First-principles data

Formula	Symmetry	System	Functional	Work function Φ [eV]
(001)-oriented BaScPt2 surface	P21/m	-	r2SCAN meta-GGA	2.31
Zr5Te4	I4/m	(120) surface	r2SCAN+rVV10	3.57